DFT-r2SCAN predicts that TlMnAlF6 (space group P312) has a lattice constant a of 5.333 Å and a lattice constant c of 5.916 Å.
DFT-r2SCAN gives orthorhombic Pd$_2$Al (space group Pnma, No. 62) a lattice constant a of 5.418 Å, a lattice constant b of 4.083 Å and a lattice constant c of 7.791 Å.
DFT-r2SCAN predicts that orthorhombic ZrTa$_3$Ga$_2$ (space group Fmm2, No. 42) has a lattice constant a of 5.165 Å, a lattice constant b of 9.070 Å and a lattice constant c of 8.954 Å.
DFT-r2SCAN predicts that F substituting for C (site 2 of 2) in Ti4C3S (space group P63/mmc) (5.56% F) has a lattice constant a of 3.144 Å, a lattice constant c of 21.26 Å, a mean distance from the doped site to its 6 nearest neighbours of 2.369 Å and a change in volume per atom of 0.744 %.
DFT-PBEsol predicts that a N-on-O substitution (N$_{O}$) in cubic HoOH (space group F$\bar{4}$3m, No. 216) (N doping level: 25%) has a lattice constant a of 5.194 Å, a mean distance from the doped site to its 4 nearest neighbours of 2.234 Å and a change in volume per atom of -1.110 %.
Experimentally, BaMg2 (P63/mmc) has a = 6.65, c = 10.68 Å (C14). DFT-r2SCAN gives C14 Laves phase BaMg$_2$ a lattice constant a of 6.658 Å and a lattice constant c of 10.56 Å.
DFT-r2SCAN gives Hf2Zr2TiN5 (space group I4mm) a lattice constant a of 3.184 Å, a lattice constant c of 22.57 Å, a density of 9.538 g/cm³, a mean distance to the nearest neighbour of 2.206 Å and a shortest distance between two atoms of 2.134 Å.
DFT-r2SCAN predicts that Zr substituting for Ta in TiTaNbRu3 (space group P4mm) (1 in 4) has a lattice constant a of 3.093 Å, a lattice constant c of 9.682 Å, a mean distance from the doped site to its 8 nearest neighbours of 2.725 Å and a change in volume per atom of 0.522 %.
DFT-PBEsol predicts that rhombohedral rubidium bisulfide (RbHS) (space group R3m, No. 160) has a lattice constant a of 5.153 Å and a lattice constant c of 9.983 Å.
DFT-r2SCAN predicts that a N-on-Ge substitution (N$_{Ge}$) (site 3 of 6) in monoclinic Sn$_3$Ge$_3$Si (space group Cm, No. 8) (N doping level: 8.33%) has a lattice constant a of 13.80 Å, a lattice constant b of 4.281 Å, a lattice constant c of 12.68 Å, a mean distance from the doped site to its 4 nearest neighbours of 2.293 Å and a change in volume per atom of -2.791 %.
DFT-r2SCAN gives tetragonal BaIn$_4$Ge$_2$ (space group P4$_2$/mnm, No. 136) a lattice constant a of 9.141 Å and a lattice constant c of 4.535 Å.
DFT-r2SCAN predicts that tetragonal MoPt$_2$Ag (space group P4/mmm, No. 123) has a lattice constant a of 2.798 Å and a lattice constant c of 8.006 Å.
DFT-HSE06 predicts that a S-on-O substitution (S$_{O}$) (3-fold site) in rhombohedral magnesium orthovanadate (Mg$_3$V$_2$O$_8$) (space group R$\bar{3}$m, No. 166) (1 of 32 replaced) has a lattice constant a of 6.044 Å, a lattice constant c of 13.77 Å, a mean distance from the doped site to its nearest neighbour of 2.080 Å and a change in volume per atom of 2.155 %.
DFT-r2SCAN predicts that Ni substituting for Zn in HfZn3Ga3 (space group R-3m) (8.33% Ni) has a lattice constant a of 5.504 Å, a lattice constant c of 14.07 Å, a mean distance from the doped site to its 10 nearest neighbours of 2.694 Å and a change in volume per atom of -0.727 %.
DFT-PBEsol gives a (101) slab of VMo$_4$Si$_3$ (slab thickness of about 11 Å, surface indexed in the ordered cell) a lattice constant a of 9.572 Å, a lattice constant b of 10.70 Å, a mean distance to the nearest neighbour of 2.498 Å and a height between the outermost atoms of 9.477 Å.
DFT-r2SCAN predicts that Re substituting for Nb in Nb3S4 (space group P63/m) (1 in 12) has a lattice constant a of 9.693 Å, a lattice constant c of 3.361 Å, a mean distance from the doped site to its 8 nearest neighbours of 2.557 Å and a change in volume per atom of -0.502 %.
DFT-r2SCAN gives a Ga-on-Hg substitution (Ga$_{Hg}$) in monoclinic ordered Mg$_{0.25}$Hg$_{0.25}$Zn$_{0.5}$Se (space group Cm, No. 8) (1 of 4 replaced) a lattice constant a of 15.40 Å, a lattice constant b of 4.134 Å, a lattice constant c of 7.116 Å, a mean distance from the doped site to its 4 nearest neighbours of 2.512 Å and a change in volume per atom of -0.338 %.
DFT-r2SCAN gives Cd substituting for Ag (site 2 of 4) in Ag4HgGe2S7 (space group Cc) (1 in 8) a lattice constant a of 17.96 Å, a lattice constant b of 6.839 Å, a lattice constant c of 10.54 Å, a mean distance from the doped site to its 4 nearest neighbours of 2.557 Å and a change in volume per atom of 1.792 %.
DFT-r2SCAN gives tetragonal Mg$_4$SnSb (space group P4/mmm, No. 123) a lattice constant a of 4.785 Å and a lattice constant c of 6.872 Å.
r2SCAN+D3(BJ) gives a Ge-on-Te substitution (Ge$_{Te}$) in 1T-hafnium(IV) telluride (space group P$\bar{3}$m1, No. 164) (1 of 18 replaced) a lattice constant a of 3.947 Å, a lattice constant c of 6.665 Å, a mean distance from the doped site to its 3 nearest neighbours of 2.670 Å and a change in volume per atom of -2.218 %.
DFT-r2SCAN gives a Fe-on-Zn substitution (Fe$_{Zn}$) in kesterite copper zinc tin sulphide (1 of 4 replaced) a lattice constant a of 5.406 Å, a lattice constant c of 10.84 Å, a mean distance from the doped site to its 4 nearest neighbours of 2.319 Å and a change in volume per atom of -0.113 %.
DFT-r2SCAN gives an Ag-on-Ni substitution (Ag$_{Ni}$) in cubic Pt$_7$Ni (space group Fm$\bar{3}$m, No. 225) (1 of 4 replaced) a lattice constant a of 7.828 Å and a mean distance from the doped site to its 12 nearest neighbours of 2.821 Å.
DFT-r2SCAN gives IrPtSi (space group F-43m) a lattice constant a of 5.637 Å, a density of 15.40 g/cm³, a mean distance to the nearest neighbour of 2.441 Å and a shortest distance between two atoms of 2.441 Å.
DFT-r2SCAN gives a Bi-on-Te substitution (Bi$_{Te}$) (site 5 of 5) in monoclinic ordered ZnSe$_{0.375}$Te$_{0.625}$ (space group Cm, No. 8) (Bi doping level: 20%) a lattice constant a of 28.95 Å, a lattice constant b of 4.098 Å, a lattice constant c of 7.398 Å, a mean distance from the doped site to its 4 nearest neighbours of 2.706 Å and a change in volume per atom of 0.635 %.
DFT-r2SCAN predicts that La substituting for Sr (18-fold site) in Sr3Ag9In2 (space group C2/m) (1 in 6) has a lattice constant a of 14.91 Å, a lattice constant b of 9.675 Å, a lattice constant c of 4.767 Å, a mean distance from the doped site to its 18 nearest neighbours of 3.652 Å and a change in volume per atom of -0.749 %.
DFT-r2SCAN predicts that a Ta-on-Sn substitution (Ta$_{Sn}$) in tetragonal manganese distannide (MnSn$_2$) (space group I4/mcm, No. 140) (1 of 16 replaced) has a lattice constant a of 6.679 Å, a lattice constant c of 5.627 Å, a mean distance from the doped site to its 15 nearest neighbours of 3.212 Å and a change in volume per atom of -2.412 %.
DFT-r2SCAN predicts that Ca substituting for Sc in Sc2C (space group P-3m1) (1 in 18) has a lattice constant a of 3.341 Å, a lattice constant c of 5.723 Å, a mean distance from the doped site to its 3 nearest neighbours of 2.533 Å and a change in volume per atom of 2.176 %.
DFT-r2SCAN gives a K-on-La substitution (K$_{La}$) in tetragonal MgLa$_2$Rh$_3$Ge$_4$ (space group P$\bar{4}$m2, No. 115) (1 of 8 replaced) a lattice constant a of 4.317 Å, a lattice constant c of 10.45 Å, a mean distance from the doped site to its 17 nearest neighbours of 3.383 Å and a change in volume per atom of 0.179 %.
DFT-r2SCAN gives SrAg6As2 (space group P4/mmm) a lattice constant a of 4.286 Å and a lattice constant c of 9.826 Å.
DFT-r2SCAN gives orthorhombic CaAu$_2$SiS$_4$ (space group I222, No. 23) a lattice constant a of 6.201 Å, a lattice constant b of 6.911 Å, a lattice constant c of 8.745 Å, a density of 5.231 g/cm³, a mean distance to the nearest neighbour of 2.276 Å and a mean distance from Au to its 2 nearest neighbours of 2.326 Å.
DFT-HSE06 predicts that orthorhombic ordered Mg$_{0.5}$Cd$_{0.5}$O (space group Pmmn, No. 59) has a lattice constant a of 3.122 Å, a lattice constant b of 4.496 Å and a lattice constant c of 6.405 Å.
DFT-HSE06 gives tetragonal Cs$_2$MoOF$_5$ (space group I4mm, No. 107) a lattice constant a of 6.574 Å, a lattice constant c of 9.217 Å, a density of 3.942 g/cm³, a mean distance to the nearest neighbour of 2.183 Å and a mean distance from Cs to its 12 nearest neighbours of 3.303 Å.